[Boltzmann equation in r²SCAN, with Li's mass set to 40] LiSi2N3 (Cmc21, No. 36), temperature: 300, mass of: Li, mass: 40.0: wave-like tunneling fraction of the lattice thermal conductivity at 300 K from the Boltzmann transport equation in r2SCAN with the mass of one element altered = 2.00 %, 4-phonon to total scattering rate ratio τ_4ph⁻¹/τ_tot⁻¹ for heat-carrying modes with one element's mass rescaled (phonon BTE, r2SCAN, 300 K) = 7.0 %, Λ50 at 300 K (phonon BTE, r2SCAN, mass of one element changed) = 171.3 nm, κL along a at 300 K (BTE, r2SCAN, one element's mass modified) = 20.70 W m-1 K-1, b-axis lattice thermal conductivity at 300 K (BTE, r2SCAN) with the atomic mass of one element changed = 23.81 W m-1 K-1, κph ∥ c (300 K, phonon BTE, DFT-r2SCAN, modified mass for one element) = 26.10 W m-1 K-1